Computed values

With r²SCAN, we obtain for ordered Zr$_{0.125}$Hf$_{0.875}$Si (Pmmm, no. 47) (under 4 GPa pressure) a distance from Zr to its farthest first-shell neighbor of 3.022 angstrom and a ΔV/V$_0$ of -3.858 %.
Calculations on ordered Sn$_{0.25}$Ge$_{0.75}$ (R3m, no. 160) (biaxially strained by +1% in the (0001) plane, cell otherwise fixed) with LAK yield a DOS near E$_F$ (about ±0.2 eV) of 0.025 states/eV per atom.